- YLuAl2O6 in R-3: mBEEF average volume per atom 12.4 Å³/atom
- BaPt2Li4 in I4/mmm: SCAN average volume per atom 16.8 Å³/atom
- Sc3InO in Pm-3m: HSE06 (remark: doubtful: it includes the strain energy of another functional's geometry) E_form -1.53 eV/atom
- Hf2TiMnAl3 in P6mm: LDA total magnetic moment per atom 0.21 μB per atom
- K2Mg2PAs in P4mm: HSE06 computed smallest direct gap 2.248 eV
- InGaO3 II, [0001], [11-20] shear strain component = +2.25%: PBEsol (remark: without LO-TO splitting) highest Γ-point phonon frequency 650 cm⁻¹
- half-Heusler ZrRhBi: PBEsol+DMFT largest lasting magnetic moment of any d shell in the paramagnetic regime 0.000 μB, largest unscreened (instantaneous) d-shell local moment 1.161 μB
- Rb2PdF5 in P4/mmm, under biaxial strain of -2.4% in the (100) plane: PBEsol (remark: doubtful: the average over energy may be far from the value at the Fermi level itself, and can even change the other way) D(E) averaged from about 0.2 eV below to about 0.2 eV above EF 0.068 states/eV per atom